Calculated properties

Crystal  Symmetry  System  Theory  Remark  Result
diamond (C)  -  As–B complex (AsC–BC), lowest-energy structure taken separately for each charge  r2SCAN  -  relaxation volume in charge state 0 12.5 Å3; strain derivative of the formation energy in charge state 0 under tensile biaxial strain in the (001) plane -630 meV/%; lowest slope of formation energy vs. tensile strain among defect orientations, uniaxial stress along [110], charge 0 -312 meV/%; highest slope of formation energy vs. tensile strain among defect orientations, uniaxial stress along [110], charge 0 -310 meV/%
hexagonal Al0.75Sc0.25N (layered, basal planes fixed flat) with 18.8% Zn cation-site occupancy and a compensating N-site vacancy fraction of 6.25%  -  0 GPa, Al27Sc12Zn9N45 quasirandom supercell, single configuration  PBEsol  not checked against measurements  a-axis lattice parameter 3.442 Å; c-axis lattice constant 4.274 Å
BHN(C(CH3)(NCH(CH3)2))(CH(CH3)2)(ads) on Co(0001)  -  -  RPBE//rev-vdW-DF2  the same calculation in rev-vdW-DF2 missed its lab check  formation energy w.r.t. BH3(g) + NH3(g) + CH4(g) + H2(g) 7.24 eV
gas-phase reaction ScCp2(NHMe) → ScCp2 + NHMe  -  -  a collision-limit estimate on ωB97M-V//PBE0-D3(BJ)  not checked against measurements  log10 of the upper limit to the high-pressure-limit rate constant (s⁻¹) at 200 °C -18.6; log10 of the upper limit to the high-pressure-limit rate constant (s⁻¹) at 300 °C -11.9; log10 of the upper limit to the high-pressure-limit rate constant (s⁻¹) at 400 °C -7.2
V_O–N complex near the a-Al2O3/a-InGaZn4O7 interface  -  in the amorphous InGaZn4O7, 0.2 Å away from interface 2  HSE06  one site in one model; a metastable level; this method missed its lab check  thermodynamic charge-state transition energy (+1/0) measured from the valence band top of amorphous InGaZn4O7 1.07 eV
amorphous indium gallium oxide (1:1 In:Ga) with one O replaced by N  -  mean for 3 sites with 2 indium and 1 gallium next to the oxygen being replaced  HSE06  a learned potential made the glass; not checked against measurements, and a related check on crystals missed  ΔE_rxn of O vacancy filling (½N2 reference, charge +2 → -1, E_F = E_C, negative when favored) 0.39 eV
CN-covered Al-terminated RuAl(100)  -  1.07 nm² of surface per periodic cell  RPBE//rev-vdW-DF2  not checked against measurements; at best metastable in rev-vdW-DF2; may be far too high, as forms that rebuild the surface were set aside  mean formation energy per adsorbate at 14.9 per nm², referenced to CH4(g), NH3(g) and H2(g) 3.82 eV
MgCl2 (bulk)  R-3m  etch reaction MgCl2(s) + 2 HCOOH(g) → Mg(HCOO)2(g) + 2 HCl(g)  RPBE//r²SCAN+rVV10  only r2SCAN+rVV10 has a lab check's verdict  overall reaction energy, normalized per atom removed 1.25 eV
two-atom system of uncharged Al and Ba in free space  -  μ < 0 if Ba is δ−, lowest-energy electronic solution found  scalar-relativistic r²SCAN  -  dipole moment with the atoms 2 Å apart 6.74 D; dipole moment with the atoms 2.2 Å apart 7.11 D; dipole moment with the atoms 2.4 Å apart 3.14 D; dipole moment with the atoms 2.6 Å apart 4.28 D
the gas-phase dissociative electron attachment e⁻ + RhMe → Rh + CH3⁻  -  -  CCSD(T)//ωB97X-D3(BJ)  not checked against measurements; a ground state's spin is unsure; an atom's spin-orbit lowering may be too small  0 K thermochemical limit for the reaction 2.31 eV
amorphous In-Ga-Zn oxide (In:Ga:Zn = 3:1:2)  -  Zn atom (bonded to 5 O; 3.40 Å from the defect) at an O vacancy holding two H (charge 0; as two H on metals; the missing O was bonded to 2 In and 1 Ga; nearest metals In at 1.8 Å, Ga at 2.1 Å, In at 2.4 Å, Ga at 3.1 Å and Zn at 3.4 Å)  r2SCAN  not checked against measurements; a learned potential made the glass; includes a lasting rearrangement of the glass; with the core hole its sign may differ  initial-state contribution to the Zn 1s binding energy shift from the average over Zn atoms in the defect-free film -0.17 eV; change in the atom's initial-state Zn 1s binding energy on introducing the defect -0.06 eV
tetragonal Ti2N  P42/mnm, #136  W diffusion by exchange with a vacancy, substitutional on the Ti site, paired with V_Ti  r2SCAN  this method missed its lab check  activation energy for diffusion with a frozen-in vacancy concentration 3.38 eV
two-atom system of uncharged Mg and Co in free space  -  lowest state identified, atoms colliding head-on, vs. initial relative kinetic energy  scalar-relativistic ωB97M-V  not checked against measurements  closest-approach distance at 1000 eV 0.430 Å; closest-approach distance at 3000 eV 0.2842 Å
one Ti atom on free-standing monolayer 1H-MoTe2 with one Mo vacancy  -  -  HSE06+rVV10 on r²SCAN+rVV10 geometries  the same calculation in r2SCAN+rVV10 missed its lab check; the top is a crossing of two electronic states  penetration transition-state energy vs. free atom -3.83 eV; energy change from an adatom on the pristine sheet to the transition state for crossing the sheet -2.00 eV
reaction CH3C(O)OOH + SiH2(OH)(AsH2) → CH3COOH + SiH2(OH)(OAsH2) in aqueous solution  -  1 molar in pure water, molecules treated as undissociated, explicit solvent omitted  ωB97M-V/C-PCM//B3LYP-D4  checked against only a few measurements  Gibbs free energy of reaction at 25 °C -382.7 kJ/mol
2,4-dimethyl-1,3-pentadiene adsorbed on hydroxylated α-Al2O3(0001), with 15.3 bridging OH per nm²  -  molecular adsorbate, areal density 0.73 nm⁻²  ωB97M-V//r²SCAN+rVV10  not checked against measurements  ΔE_ads (negative means binding) -0.77 eV
gaseous Ru(allyl)I(CO)2  -  name: (allyl)dicarbonyliodoruthenium  B2GP-PLYP-D3(BJ)//ωB97X-D3(BJ)  not checked against measurements  vertical ionization potential 7.91 eV; adiabatic ionization potential 7.82 eV; adiabatic electron affinity 2.05 eV
HF/InP(110) (4.1 molecules nm⁻² adsorbed on the clean surface)  -  simulation cell with a 1.47 nm² cross-section parallel to the surface  r²SCAN+rVV10  a rebuilt layer, which a real surface needn't reach; from a provisional projection  F-In ICOHP (avg.), added F attached to 1 In -4.97 eV; mean F-In bond order (ICOBI) for added F bonded to 1 In 0.56
wurtzite Al0.75Sc0.25N with O on 6.25% of the anion sites and compensating vacancies on 2.08% of the cation sites  -  stress-free, one quasi-random Al35Sc12N45O3 cell, single domain  r²SCAN+rVV10  not checked against measurements  elastic stiffness C11 317 GPa; elastic stiffness C12 145 GPa; elastic stiffness C13 121 GPa; elastic stiffness C33 251 GPa; elastic stiffness C44 101 GPa
the reaction TaF5* + AlH3* → AlH3F* + TaF4* on Al-terminated Al3Ta(110)  -  -  optB88-vdW//rev-vdW-DF2  the same calculation in rev-vdW-DF2 missed its lab check  E_a relative to separately adsorbed reactants 0.42 eV
CH4 adsorbed on the (10-12) facet of NbSi2 with Si as the terminating layer  -  -  rev-vdW-DF2  -  ZPE change on adsorption 0.02 eV; net atoms-in-molecules (AIM) charge of the adsorbate -0.02 e; work function change upon adsorption at one adsorbate per 1.53 nm² -0.02 eV; highest harmonic vibrational frequency of the adsorbate 3056 cm⁻¹
cubic ordered InAs0.25P0.75  P-43m, #215  C in an interstitial position (C_{i}), atomically ordered alloy  HSE06  a charge may not be stable; a lower state may be missing; this method missed its lab check  highest stable charge q 2 e
anatase TiO2  I41/amd  Al on Ti's site next to a vacancy of O, charge +2, spin 1/2, about C1 symmetry, nucleus: Al with 5 O at 1.77 to 1.86 Å, part of the defect, 5.69 Å from the atom with the most spin  PBEsol on HSE06 geometries  the defect's images may have set the spin's place  aluminum-27 nuclear quadrupole coupling eQV_zz/h 7.29 MHz; Voronoi spin population of the atom 0.000 electrons
aqueous conversion of [Ce(SO4)2(H2O)5] (distorted capped square antiprismatic, singlet, ligand bound by 4 sulfuryl O) to [Ce(SO4)2(H2O)4] (dodecahedral, singlet, ligand bound by 4 sulfuryl O)  -  balanced by liquid water; ligand, in any protonation state: sulfate  PBE0-D3(BJ)/SMD//B3LYP-D4 with no outer waters  not checked against measurements  standard Gibbs energy difference (products − reactants) at 25 °C 1.5 kJ/mol